Simulation summary

| crystal | symmetry | functional | result |
|---|---|---|---|
| Co2NiRu5Ge2Si6 | P1 | DFT (PBEsol) | avg. distance from Ru to its 13 NNs 2.663 Å |
| Ni2Ru2Co4Si3Ge | Pm | r2SCAN meta-GGA | avg. distance from Ru to its 13 NNs 2.609 Å; avg. distance from Ni to its 13 NNs 2.586 Å |